ScBO3 in R-3c, rhombohedral
functional: a learned potential, quasi-harmonic to first order, on a structure that the potential relaxed and DFT didn't
MLIP-predicted c-axis CTE at 300 K: 10.8 ×10⁻⁶ K⁻¹
measured: ScBO3 (calcite type, R-3c): linear thermal expansion coefficient = 9.72 10⁻⁶/K (along c, 298 K)

CoWHf in Imma, orthorhombic
functional: a learned potential, quasi-harmonic to first order, on a structure that the potential relaxed and DFT didn't
MLIP-predicted c-axis CTE at 300 K: 5.8 ×10⁻⁶ K⁻¹